Calculations on a (100)-oriented surface of monoclinic MgO6Zn5 (space group C2/m) (film 12.8 angstroms in thickness) with DFT-r2SCAN yield an IP of 5.2 eV.

Calculations on a (11-20)-oriented surface of rhombohedral AlGa4PSb4 (space group R3m) (film 6.4 angstroms in thickness) with DFT-HSE06 yield an IP of 5.2 eV.

With DFT-HSE06, we obtain for Cl_I (next to 2 Mg and 1 Sr) in a sheet of I6Mg2Sr (1-in-18 replacement) an IP of 7.2 eV.

Calculations on a (110)-oriented surface of cubic H6OsSr2 (space group Fm-3m) (film 8.0 angstroms in thickness) with DFT-PBEsol yield an IP of 3.8 eV.

With DFT-r2SCAN, we obtain for a (010)-oriented surface of monoclinic SeTe2Zn3 (space group Cc) (film 6.3 angstroms in thickness) an IP of 5.5 eV.

Calculations on a (100)-oriented surface of orthorhombic Ag2HgI2S (space group Cmc21) (film 20.3 angstroms in thickness) with DFT-PBEsol yield an IP of 5.6 eV.

Calculations on a (001)-oriented surface of monoclinic As2Be (space group P21/c) (film 11.0 angstroms in thickness) with MS2 yield an IP of 5.3 eV.

Calculations on a (11-20)-oriented surface of rhombohedral CdPb3S2Se2 (space group R-3m) (film 8.3 angstroms in thickness) with DFT-r2SCAN yield an IP of 5.0 eV.

With DFT-r2SCAN, we obtain for a (010)-oriented surface of monoclinic Ca2HfO6Pb (space group P21/c) (film 8.7 angstroms in thickness) an IP of 6.4 eV.

Calculations on a (100)-oriented surface of orthorhombic Cu2Se3Si (space group Cmc21) (film 17.2 angstroms in thickness) with r2SCAN+D4 yield an IP of 4.9 eV.

With SCAN, we obtain for the (101) surface of InSb (space group P42/mnm) (12.0 Å film) an IP of 4.8 eV. In experiments on InSb (F-43m), the ionisation energy is 4.77 eV.

With DFT-HSE06, we obtain for a (311)-oriented surface of alpha-elemental tin (space group Fd-3m) (d_slab = 9.9 Å, hydrogen termination) an IP of 5.1 eV.